amorphous SiO2 surface with an OH density of 4.1 nm⁻², tricarbonyl(2,3-dimethylbutadiene)ruthenium adsorbed on a full inhibitor layer of (dimethylamino)trimethylsilane (bound by SiMe3(NMe2) + H* → SiC3H9* + C2H7N; 2.8 per nm²), less one molecule per cell,, 1.45 nm² cell
functional: transition-state theory on r2SCAN+rVV10
remark: not checked against measurements; one patch of a glass that a learned potential made; the slab has a lower form; with estimated vibrations
lg(k_des/s⁻¹), molecular desorption, T = 150 °C: 12.0